{"compound": "In2O3 (amorphous)", "system": "reaction In-O + H2 → In-H + H-O of one molecule with one In-O bond, at one 2.13 Å bond picked for a low transition state, with the attacked In bonded to 5 O, and the leaving O to 4 In at angles of 102°, 112° and 141° to the bond, with the molecule beside it, before it reacts", "method": "r2SCAN+rVV10", "remark": "a learned potential made the glass; other bonds change too", "distance between the attacked In and the leaving O [Å]": 3.40, "distance between the attacked In and the attacking H of the molecule [Å]": 2.87, "internuclear distance r between the attacking and transferred H atoms of the molecule [Å]": 0.76, "r(leaving O···transferred H) [Å]": 2.18}
{"compound": "InGaZnO4 (amorphous)", "system": "reaction In-O + NH3 → In-NH2 + H-O of one molecule with one In-O bond, at one 2.14 Å bond picked as typical, with the attacked In bonded to 6 O, and the leaving O to 1 Ga and 2 In at angles of 120° and 131° to the bond, with the molecule beside it, before it reacts", "method": "r2SCAN+rVV10", "remark": "a learned potential made the glass; other bonds change too", "distance between the attacked In and the leaving O [Å]": 2.87, "d(In–N) between the attacked atom and the N from the molecule [Å]": 2.25, "distance d(N–H) between the molecule's N and the H being transferred [Å]": 1.01, "r(leaving O···transferred H) [Å]": 2.63}